Compound & Case & Theory & Remark & Result \\
\hline
heavily thallium-doped silicon (Fd-3m, 3.12% of sites substituted, 1.5×10²¹ cm⁻³) & periodically repeated neutral dopants, lattice constants fixed at the undoped r2SCAN values, no SOC & LAK on r2SCAN geometries & not checked against measurements & rms hole–impurity matrix element times supercell volume at momentum transfer 0.82 Å⁻¹, 0.32 eV from the band edge 190 eV Å³ \\
GaAs (F-43m) with Si on 6.25% of the As sites (1.4×10²¹ cm⁻³) & periodic array of neutral dopants, at the undoped r2SCAN lattice, no spin-orbit coupling & HSE06 on r2SCAN geometries & not checked against measurements & rms hole–impurity matrix element times supercell volume at momentum transfer 0.78 Å⁻¹, 0.29 eV from the band edge 87 eV Å³ \\
3C-SiC (F-43m) with B on 3.7% of the Si sites (1.8×10²¹ cm⁻³) & periodic array of neutral dopants, at the undoped r2SCAN lattice, no spin-orbit coupling & r²SCAN & not checked against measurements & rms hole–impurity matrix element times supercell volume at momentum transfer 0.83 Å⁻¹, 0.26 eV from the band edge 15 eV Å³ \\
3C-SiC (F-43m) with Ga on 0.926% of the Si sites (4.5×10²⁰ cm⁻³) & periodic array of neutral dopants, at the undoped r2SCAN lattice, no spin-orbit coupling & LAK on r2SCAN geometries & not checked against measurements & rms hole–impurity matrix element times supercell volume at momentum transfer 0.48 Å⁻¹, 0.05 eV from the band edge 77 eV Å³ \\